Simulation summary

AsTeCl (space group Pnma, no. 62) was studied in r2SCAN+rVV10, where its energy of formation equals -0.39 eV per atom.

Within r²SCAN, NaYbSiO4 (space group Pnma) is found to have a shear modulus of 52 GPa and a Young's modulus of 134 GPa.